| Compound | Space group | System | Functional | Result |
|---|---|---|---|---|
| Si2CN4 | Aea2, orthorhombic | (001)-plane biaxial strain: -1% | DFT (r2SCAN) | cell volume per atom 13.0 A^3/atom |
| TiMo2Sb | Ama2 | - | PET-OMat-S (machine-learned potential) | K0 182 GPa |